First-principles data

HfO2 (space group Pca21), Ti on Hf's site next to interstitial O, charge -1, spin 1/2, about C1 symmetry, nucleus: O with 1 O at 2.02 Å and 3 Hf at 2.06 to 2.35 Å, part of the defect and with the most spin by HSE06 hybrid DFT (remark: this charge is never the stable one; the electron may be partly the host's own) -> oxygen-17 hyperfine interaction tensor eigenvalue closest to zero 26.1 MHz, oxygen-17 hyperfine interaction tensor eigenvalue with the middle absolute value 27.1 MHz, principal component of A(¹⁷O) with the largest absolute value -242 MHz, core spin-polarisation contribution to A$_{iso}$(¹⁷O) 77.1 MHz
alpha-Al$_2$O$_3$, Re incorporated on the Al sublattice, charge -1, spin 1/2, about C1 symmetry, nucleus: O with 3 Al at 1.81 to 1.93 Å and 1 Re at 2.09 Å, 2.09 Å from the atom with the most spin by HSE06 hybrid DFT -> oxygen-17 hyperfine interaction tensor eigenvalue closest to zero 2.77 MHz, oxygen-17 hyperfine interaction tensor eigenvalue with the middle absolute value 4.67 MHz, principal component of A(¹⁷O) with the largest absolute value -13.5 MHz, core spin-polarisation contribution to A$_{iso}$(¹⁷O) 2.95 MHz